First-principles data

HSE06 on r2SCAN geometries gives a Zn atom (bonded to 4 O; 3.90 Å from the defect) at an O vacancy (charge 0; the missing O was bonded to 2 In and 1 Ga; nearest metals Ga at 1.2 Å, In at 1.8 Å, In at 2.6 Å, Ga at 3.3 Å and Zn at 3.6 Å) in a-InGaZnO4 at a low density of 5.53 g/cm³ (remark: such values missed their lab check; a learned potential made the glass) a ⁶⁷Zn C_Q of 14.7 MHz.